First-principles data

1. CuAu-ordered Ga2SbAs (P-4m2), O on As's site: HSE06 hybrid DFT (remark: further charges may be stable) (+/-) charge transition level above the VBM 0.30 eV, (+/-) charge transition level below the CBM 0.36 eV
2. NiAuGa (Cmcm): r2SCAN meta-GGA Au quadrupolar coupling magnitude 187 MHz, position of the highest-frequency peak in the gold NQR spectrum 94.4 MHz
3. tetragonal La-1111 (LaFeAsO) (No. 129), (113) facet, terminated by 0.5 As (out of Fe2As2) over La, from the bulk band edges: HSE06 hybrid DFT surface EA 2.37 eV
4. amorphous Al0.9Hf0.1O1.55 on top of 1L-MoTe2: r2SCAN meta-GGA (remark: a learned potential made the glass; this method failed its lab check) mass density of the insulator 3.883 g/cm³, electronic dielectric constant of the gate insulator 2.891
5. triclinic C28H10F10 (No. 2): r2SCAN+rVV10 shifted to the HSE06 gap Abbe number Vd 9.3
6. P63/mmc CuS(0001) on R-3m Bi2Te3(0001): r2SCAN+rVV10 (remark: this method failed a lab check: work of separation) ideal work of separation (W_sep) 0.32 J/m^2
7. tetragonal IrFeZr4 (No. 97): r2SCAN + SOC μ_orb of Fe (spins ∥ c) 0.017 μB, Ir orbital moment for magnetization along the a axis 0.003 μB
8. TaN on ZnO(000-1): r2SCAN meta-GGA specific interface energy γi -2.04 J/m^2
9. triclinic TeSe (No. 1): r2SCAN+rVV10 per-axis rms displacement of Te atoms from equilibrium at 298 K 0.117 angstrom, per-axis rms displacement of Se atoms from equilibrium at 298 K 0.123 angstrom
10. monoclinic ordered AgInTe0.5Se1.5 (No. 5), Gd_{Ag} center: r2SCAN+rVV10 with HSE06 band edges (remark: further charges may be stable; 4f levels left out) (2+/+) charge transition level above the VBM 0.88 eV, (2+/+) charge transition level below the CBM 0.05 eV, (+/0) charge transition level above the VBM 0.92 eV, donor ionization energy (+/0) 0.01 eV
11. cubic AlZnCo2 (No. 225): r2SCAN + SOC Co orbital moment for magnetization along [1 1 −1] 0.028 μB, Al orbital moment for magnetization along [1 1 −1] -0.003 μB, Co orbital moment for magnetization along [1 −1 0] 0.033 μB, Al orbital moment for magnetization along [1 −1 0] 0.001 μB
12. HgCdO2 (C2/m), Cl on O's site: r2SCAN with HSE06 band edges (remark: further charges may be stable; The perfect crystal gains by a distortion that a defect or a carrier set off in another calculation, so it is probably unstable at 0 K, and these numbers are for the undistorted form) donor ionization energy (+/0) 0.07 eV
13. tetragonal AuSc2YN (No. 123), 197Au Mössbauer parameters: r2SCAN meta-GGA electric quadrupole splitting at the gold nucleus -1.24 mm/s, gold electric field gradient (Vzz) -11.7 ×10²¹ V/m², asymmetry parameter η of the Au EFG tensor 0.00
14. Y3NiAu (C2/m): r2SCAN meta-GGA gold electric field gradient (Vzz) -9.89 ×10²¹ V/m², asymmetry parameter η of the Au EFG tensor 0.53
15. PuNI (P4/nmm): r2SCAN+rVV10 dNN(Pu–N) 2.26 angstrom, dNN(Pu–I) 3.38 angstrom
16. I4/mmm K2HgO2(001) on Fd-3m ZnGa2O4(100): r2SCAN+rVV10 shortest film–substrate distance 2.84 angstrom
17. KCu2Cl4 (Fddd): HSE06 hybrid DFT maximum absolute site-projected moment within Cu spheres 0.64 μB
18. tetragonal NiCrSrAs2 (No. 119): r2SCAN + SOC magnetocrystalline anisotropy constant 0.27 MJ/m³, magnetic anisotropy energy (MAE) 0.084 meV per magnetic atom, anisotropy field 2.9 T, magnetic hardness parameter κ 2.46, theoretical maximum energy product 11 kJ/m³
19. monolayer Bi2Te2S stacked on monolayer GeH: r2SCAN+rVV10 (remark: unreliable, as it has next to no gap) interfacial dipole 0.015 eV
20. P63/mmc Ho(10-10) on P43212 SiO2(101): r2SCAN+rVV10 interfacial dipole -0.62 eV
21. hexagonal zinc oxide (ZnO) (No. 186), vanadium atom occupying a zinc lattice site, 2b site (1/3, 2/3, 0.83), under the growth conditions most favorable for the defect: r2SCAN with HSE06 band edges (remark: further charges may be stable) formation energy ΔEf with the Fermi level at the center of the bandgap -1.05 eV
22. tetragonal Bi2Ba4O (No. 107), F_{O} center, in the growth regime where the defect forms most readily: r2SCAN+rVV10 with HSE06 band edges formation energy ΔEf with the Fermi level at the center of the bandgap -0.53 eV
23. Y2Ni3PtGe4 (P-4m2): r2SCAN meta-GGA platinum electric field gradient (Vzz) -8.36 ×10²¹ V/m², asymmetry parameter η of the Pt EFG tensor 0.00
24. Cu2Al2Se3S (C2): r2SCAN meta-GGA (remark: signs depend on the cell's orientation) r63 (electronic contribution) -0.10 pm/V, r52 (electronic contribution) -0.10 pm/V, r43 (electronic contribution) 0.04 pm/V, r41 (electronic contribution) -0.10 pm/V, r12 (electronic contribution) -0.25 pm/V, r32 (electronic contribution) 0.04 pm/V
25. sulvanite-type copper vanadium telluride, I_{Te} center: r2SCAN+rVV10 with HSE06 band edges (remark: further charges may be stable) acceptor ionization energy (0/-) 0.79 eV, (0/-) charge transition level below the CBM 0.31 eV
26. Sr2Ir2In (Immm): r2SCAN meta-GGA Ir quadrupolar coupling magnitude 282 MHz, position of the highest-frequency peak in the iridium NQR spectrum 151 MHz
27. monoclinic Np2AcRb3Te6 (No. 12): r2SCAN+rVV10 mean net atomic charge of Rb from Bader analysis 0.78 e, mean net atomic charge of Ac from Bader analysis 1.91 e, mean net atomic charge of Np from Bader analysis 1.70 e, mean net atomic charge of Te from Bader analysis -1.28 e
28. orthorhombic In4IrY (No. 51): r2SCAN meta-GGA iridium electric field gradient (Vzz) -7.76 ×10²¹ V/m², asymmetry parameter η of the Ir EFG tensor 0.03, Ir quadrupolar coupling magnitude 153 MHz, position of the highest-frequency peak in the iridium NQR spectrum 76.5 MHz
29. orthorhombic thallium tetrachloroaluminate (TlAlCl4) (No. 62), hole carriers: HSE06 + SOC maximum power factor divided by relaxation time at 900 K 23 ×10¹⁰ W/(m K² s)
30. beta-hafnium molybdate (No. 15), Mo_{Hf} center: r2SCAN with HSE06 band edges (remark: further charges may be stable) (2+/+) charge transition level above the VBM 2.43 eV, (+/0) charge transition level above the VBM 3.03 eV
31. monoclinic Ni2MgO4 (No. 12): r2SCAN+U electron mass 14° off the ab-plane normal 1.1 m0, electron mass 14° off the a-axis 1.1 m0, electron mass parallel to the b-axis 1.3 m0
32. CeAuAl (Pnma), 197Au Mössbauer spectrum: r2SCAN meta-GGA electric quadrupole splitting at the gold nucleus 1.43 mm/s, gold electric field gradient (Vzz) 12.8 ×10²¹ V/m², asymmetry parameter η of the Au EFG tensor 0.54